compound & space group & functional & result \\
\hline
CePt2Si2 & P4/nmm & DFT-r2SCAN & net magnetization 0.00 μB per atom \\
Mn$_2$CaF$_6$ & P-31m & DFT-r2SCAN & modulus of rigidity 28 GPa; tensile modulus 74 GPa \\
CuBa$_2$O$_2$Cl & R-3m & derived from HSE06, and from the study of self-trapping (r²SCAN, with the carrier's self-interaction removed), with any spin-orbit correction & calculated conduction band minimum relative to the small hole polaron level, with any spin-orbit correction to E$_g$ 2.76 eV \\
Na2SiO3 & Cmc21 & HSEsol & net magnetization 0.00 μB per atom \\